## dried amorphous SiO2, with strained, exposed Si and 1.4 free OH per nm², surface O atom (bonded to H and Si; donating an H bond to S; 1.3 Å below the adsorbate-free surface's top heavy atom) beside reacted EtSH (split into C2H5S (on Si) and H (on O)), coverage 0.69 per nm²
r2SCAN ΔSCF on r2SCAN+rVV10 geometries results
remark: its lab check passed, but had no case like this; one small patch, and a learned potential made the glass; the surface is metastable, as it has a lower form; other products may be lower
EB(O 1s) (adsorbate-free surface E_vac = 0, calibrated to one experimental line): 537.62 eV
binding energy offset of the oxygen 1s photoemission peak from the substrate's own peak: -0.54 eV
initial-state term of ΔEB(O 1s) relative to the substrate line: -0.63 eV
O 1s XPS shift due to final-state effects, measured from the substrate's own peak: 0.09 eV

## Si–Ge bond cleavage in Si(GeH3)2F-GeH3 (a cluster model of SiGe) by F⁻ in aqueous solution, associative pathway, 3 additional explicit waters, etchant concentration 1 mol/L
ωB97M-V/SMD//B3LYP-D4 results
remark: this method missed its lab check; no saddle was found, so a constrained structure stands in for it; in ωB97M-V/SMD it lies below a neighboring minimum, so is no barrier from that side
Gibbs free energy change at 25 °C from the separated reactants to transition state 1 (Si-F bond-forming step): 32.2 kJ mol⁻¹
Gibbs free energy of TS3 (Si-O bond formation) relative to the separated reactants at 25 °C: 44.1 kJ mol⁻¹

## hydroxylated m-ZrO2(-111) with 4.5 bridging OH/nm², reaction [C4H10O3P]H* + HfCl4 → [C4H10O3P]HfCl3* + HCl at a full inhibitor layer of butylphosphonic acid (bound by BuPO3H2 + OH* → PC4H10O3* + H2O; 4.5 per nm²), less one molecule per cell,, 1.33 nm² supercell
HSE06-D3(BJ)//r2SCAN+rVV10 results
remark: not checked against measurements; an unconfirmed saddle; the reference layer relaxed to a lower form
saddle-point energy relative to the isolated reactants: -0.06 eV
barrier height measured from the adsorbed state: 0.59 eV

## the reaction IrCp(CO)2* + O* → IrCp(CO)* + CO2* on Ir(211)
RPBE//rev-vdW-DF2 results
remark: a pose with a barely broken bond is lower; a lower path, on which other bonds change too, may exist; only an estimate, as no saddle converged
ΔE‡ from the separately adsorbed reactants: 1.92 eV

## Ru(0001) at a terrace loading of 8.9 F/nm², etch step *RuOF2 + *F → RuOF3(g) (the Ru is an adatom, and takes F from the terrace), 1.01 nm² surface cell
transition-state theory on r2SCAN+rVV10 results
remark: not checked against measurements; the products lie above the transition state
log10[k(25 °C)/s⁻¹] for crossing the barrier: 8.1
log10[k(250 °C)/s⁻¹] for crossing the barrier: 10.3
log10[k(600 °C)/s⁻¹] for crossing the barrier: 11.4

## the reaction MoO(NH3)* → Mo(NH2)(OH)* on Mo/N-terminated β-Mo2N(001)
rev-vdW-DF2 results
remark: this method missed its lab check
transition-state energy relative to the adsorbed reactant: 1.22 eV

## B2H6 on Si0.5Ge0.5(100) where every dimer has OH on its Si atom and H on its Ge atom, these alternating sides along the row, non-dissociative adsorption, θ = 0.82 nm⁻²
HSE06-D3//r2SCAN+rVV10 results
remark: not checked against measurements; one random arrangement of the alloy
adsorption energy E_ads (negative = exothermic): -0.32 eV

## amorphous InGaZnO4 of low density (4.75 g/cm³), O atom (bonded to 2 In and 2 Zn; 3.61 Å from the defect) at an O vacancy holding two H (charge +2; as one H on metal and a hydroxyl; the missing O was bonded to 2 In, 1 Ga and 1 Zn; nearest metals Zn at 2.0 Å, Ga at 2.1 Å, In at 2.6 Å, In at 2.7 Å and Ga at 3.3 Å)
LAK on r2SCAN geometries results
remark: such values missed their lab check; a learned potential made the glass
¹⁷O quadrupole coupling constant (C_Q): 1.87 MHz

## rhombohedral AlF3, Al-site Be (BeAl)
DD-RSH-CAM results
remark: a lower state may be missing; a further charge may be stable; this method missed its lab check
maximum stable charge state: 3 e
q_min (lowest stable charge state): -1 e

## the gas-phase dissociative ionization e⁻ + AgCl(CNMe) → AgCl + CNMe⁺ + 2 e⁻, CNMe: methyl isocyanide
B2GP-PLYP-D3(BJ)//ωB97X-D3(BJ) results
remark: not checked against measurements
thermochemical threshold at 0 K: 13.01 eV

## polar dissociation of an isolated CuCl(NH2) molecule to Cu(NH2)⁺ and Cl⁻ by electron impact
r2SCAN-D4//ωB97X-D3(BJ) results
remark: not checked against measurements; the double hybrid and the other functionals disagree
thermochemical threshold at 0 K: 8.35 eV

## interstitial H near the interface of nitrided SiO2 on 4H-SiC(11-20), 3.8 Å into the amorphous SiO2 from interface 2, bonded to 1 N at charge +1, bonded to 1 Si at charge -1
HSE06 results
remark: one site in one model; its depth differs with its charge; this method missed its lab check
defect effective U parameter centered on charge state 0: -2.83 eV

## oxygen vacancy near the a-HfO2/a-Al2O3 interface, distance to interface 2 = 5.2 Å, in a-HfO2, Hf coordination number 4
HSE06 results
remark: one site in one model; a lower structure may be missing; this method missed its lab check
(+2/0) charge transition level above the VBM of amorphous HfO2: 3.84 eV
thermodynamic transition level (+2/0), energy below the conduction band minimum of amorphous HfO2: 1.71 eV
(+2/0) charge transition level above the VBM of amorphous Al2O3: 3.58 eV
thermodynamic transition level (+2/0), energy below the conduction band minimum of amorphous Al2O3: 1.86 eV

## gas-phase reaction Ag(hfac) → Ag + hfac, hfac: hexafluoroacetylacetonato
r2SCAN-D4//PBE0-D3(BJ) results
remark: not checked against measurements
bond dissociation enthalpy (BDE) at 298 K: 277.7 kJ mol⁻¹

## wurtzite GaN (space group P63mc), F on N's site, in its lowest form at each charge
r2SCAN results
remark: not checked against measurements
defect relaxation volume in charge state +2 at EF = E_VBM: 7.0 Å3
trace of the relaxation volume tensor for q = +2, EF at the CBM: 18.4 Å3
dE_f/dε_∥ ((001) biaxial strain, tension positive, charge state +2, EF = E_VBM): -195 meV/%
strain derivative of the defect formation energy under uniaxial tension along [100], charge state +2, Fermi level at the VBM: -66 meV/%

## gaseous SiCl2(thf), name: dichloro(tetrahydrofuran)silicon
ωB97M-V//ωB97X-D3(BJ) results
silicon 3s content of the orbital vacated by vertical electron removal: 34 %
chlorine 3p content of the orbital vacated by vertical electron removal: 30 %
silicon 3p content of the orbital vacated by vertical electron removal: 29 %
r_rms of the orbital vacated on vertical ionisation: 1.9 Å

## the reaction C2H2* → CHC* + H* on Al-terminated θ-CuAl2(001) precovered with 13.7 O per nm², 1.46 nm² cell
rev-vdW-DF2 results
remark: not checked against measurements; the surface itself rearranges; the layer rearranges into a lower form than its reference; an adsorbed state may be short-lived; the layer has a lower arrangement that the search missed; may include a further rebuilding of the surface
ΔE_rxn (species adsorbed separately): -0.07 eV

## 2H-AlN, Al-site Si (SiAl), most stable configuration of each charge state
HSE06 results
remark: not checked against measurements
lowest diagonal component of the elastic dipole tensor in its principal axes, for charge state -1 and a Fermi level at the valence band edge (positive if it swells the crystal): 1.0 eV
intermediate principal value of the elastic dipole tensor (positive = expansive) for charge state -1, Fermi level at the VBM: 3.8 eV
largest eigenvalue of the defect force-dipole tensor at charge -1, with the Fermi level at the valence band edge (positive when the defect expands the lattice): 8.5 eV

## pair of neutral Si and Lu atoms in vacuum, lowest-energy electronic solution found, interaction potential in units of the bare nucleus–nucleus Coulomb energy
scalar-relativistic r2SCAN results
remark: not checked against measurements
Coulomb screening function at an internuclear distance of 0.6 Å: 0.0323
Coulomb screening function at an internuclear distance of 0.7 Å: 0.0221
Coulomb screening function at an internuclear distance of 0.8 Å: 0.0157
Coulomb screening function at an internuclear distance of 0.9 Å: 0.0114
Coulomb screening function at an internuclear distance of 1 Å: 0.00813
Coulomb screening function at an internuclear distance of 1.1 Å: 0.00573

## a-Al2O3 with an OH site density of 7.2 sites/nm², reaction O-H* + MoCl5 → O-MoCl4* + HCl at a full inhibitor layer of HCOOH (bound by HCOOH + OH* → CHO2* + H2O; 4.5 per nm²), 1.11 nm² slab cell, gas phase at 10 Pa
transition-state theory on optB88-vdW//r2SCAN+rVV10 results
remark: not checked against measurements; an unconfirmed saddle; one patch of a glass that a learned potential made; other bonds change too; the slab has a lower form; with estimated vibrations
Arrhenius activation energy of the reaction from the adsorbed state at 400 °C: 2.24 eV
log10(k/s⁻¹) from the adsorbed state at 400 °C: -3.6
lg(k_rev/s⁻¹), T = 400 °C: 6.8
log10 of the reaction probability per impingement at T = 400 °C: -11.4

## gas-phase dissociative electron attachment e⁻ + SiCl3(NEt2) → SiCl3⁻ + NEt2
r2SCAN-D4//ωB97X-D3(BJ) results
remark: not checked against measurements
thermochemical threshold at 0 K: 1.07 eV

## L12 NbRu3 (space group Pm-3m, no. 221), r²SCAN geometry
r2SCAN+SOC + Boltzmann transport with a constant mean free path results
remark: the same calculation in r2SCAN missed its lab check
ordinary RH at 295 K (low-field limit, negative if electron-like): 0.791 ×10⁻¹⁰ m³/C

## bare Co(0001), reacted SiH(NMe2)3 (split into C6H18N3Si (on Co) and H (on Co)), coverage 1.19 per nm²
r2SCAN on r2SCAN+rVV10 geometries results
remark: other products may be lower
WF after adsorption: 3.35 eV

## cubic HfO2 (111) slab model (space group P-43m, 5 cation layers, no substrate), at -6% biaxial strain, bare, held to its symmetry
LDA on r2SCAN+rVV10 geometries results
remark: not checked against measurements; includes the effect of the field from its faces' net charge; keeps its phase only while its symmetry is held
slab excess energy over the equally strained bulk, divided by the combined area of both faces: 0.873 J m⁻²
energy relative to the unstrained bulk monoclinic (P21/c) phase: 486.8 meV per cation